Simulation summary

Q: What does r2SCAN give for orthorhombic intermetallic Ba4CuAg7 (Fmm2)?
A: The mean interatomic distance between copper and its 3 nearest neighbouring atoms is 2.648 Å.

Task: estimate the PBEsol result for orthorhombic Cs4Ag2CuAuTe4 (Imm2).
Answer: mean interatomic distance between copper and its 3 nearest neighbouring atoms 2.624 Å